DFT results

vdW-DF-cx gives SnPt₂La₂ (space group P2/m) a computed band-gap energy of 0.00 eV. revM06 gives AlGaMgSe₂TeS (space group P1) a computed band-gap energy of 4.44 eV. DFT-PBEsol gives the (110) surface of RuIr2NiAl4 (space group P4mm) (6.3 Å film) a computed band-gap energy of 0.00 eV. DFT-r2SCAN predicts that the (001) surface of NbIr (space group P21/m) (19.5 Å film) has a computed band-gap energy of 0.00 eV. As measured, bulk NbIr (phase not stated) has a band gap of 0 eV (a metal, no gap). HSE12+SOC gives a (110)-oriented surface of ZnIr₂Zr (space group Fm-3m) (4.4-Å-thick slab) a computed band-gap energy of 0.00 eV. DFT-HSE06 gives a (11-20)-oriented surface of BaGeAs (space group P-6m2) (4.6-Å-thick slab) a computed band-gap energy of 0.00 eV. BLYP predicts that a (100)-oriented surface of HgCd₄SSe₄ (space group Imm2) (6.4-Å-thick slab) has a computed band-gap energy of 1.38 eV. r2SCAN0 predicts that PbSi4O9 (space group P-6c2) has a computed band-gap energy of 5.78 eV. HSE12 gives a (101)-oriented surface of CaRbCl₃ (space group P4/mbm) (8.7-Å-thick slab) a computed band-gap energy of 6.47 eV. mBEEF gives ZnPtHf (space group P2₁/m) a computed band-gap energy of 0.00 eV. HISS gives NiCoTi₂Si₂ (space group Pmc2₁) a computed band-gap energy of 0.00 eV. DFT-r2SCAN predicts that Zr₃HfCN₃ (space group P4mm) has a computed band-gap energy of 0.00 eV. DFT-HSE06 predicts that the (10-10) surface of Cs4BeP2 (space group R-3m) (8.6 Å film) (remark: doubtful: two programs disagree under PBEsol) has a computed band-gap energy of 0.59 eV. DFT-HSE06 predicts that AlLa₂Mg (space group P4/mmm) has a computed band-gap energy of 0.00 eV. DFT-HSE06 predicts that the (110) surface of MnAu2Zn (space group Fm-3m) (6.6 Å film) has a computed band-gap energy of 0.00 eV. r2SCAN+D3(BJ)-ATM predicts that a (110)-oriented surface of AgRuTi₄ (space group P4/mmm) (4.2-Å-thick slab) has a computed band-gap energy of 0.00 eV.